Simulation summary

Ca3Sc4O9 (calcium scandium oxide) in No. 146, with the lattice vectors of Sr3Sc4O9
functional: RS-DDH
computed band gap: 6.3 eV

Ta4Zr3TiSi4 (tantalum zirconium titanium silicide) in No. 12
functional: r²SCAN
density of states within about 0.4 eV of the Fermi level: 0.580 states/eV per atom
highest zone-centre vibration of the computed cell: 403.1 cm⁻¹
energy of mixing from TaTiSi and TaZrSi in the I4/mmm structure: 8.696 meV/atom